Calculated properties

* YLu5Ru4In2 (I4/mmm): PBEsol formation energy -0.45 eV/atom
* TiCu2 (P4/nmm): vdW-DF-C09 formation energy -0.07 eV/atom
* orthorhombic La₂MgO₄ (Imma): HSE06 formation energy -3.14 eV/atom
* cubic NaK₂As (F-43m): WC formation energy -0.32 eV/atom
* SrCaAu2Al2 (P-3m1): HSE06 formation energy -0.59 eV/atom
* hexagonal InCuHf (P6₃mc): SevenNet-l3i5 (machine-learned potential) (remark: doubtful: it relaxed to a cell whose proportions differ from the given one's by over 8%) formation energy -0.16 eV/atom
* TaSiSb (P4/nmm): LDA formation energy -0.38 eV/atom
* pyroxene-type GaBiO₃: MACE-MPA-0+D3(BJ) (machine-learned potential) formation energy -1.78 eV/atom